Calculated properties

Formula; Case; Method; Calculated band gap [eV]; expt.
hexagonal GeSb₄Te₇; -0.75% uniaxial strain along [11-20]; HSE06; 0.54; GeSb4Te7 (amorphous): optical gap = 0.5 eV (film, optical transmission)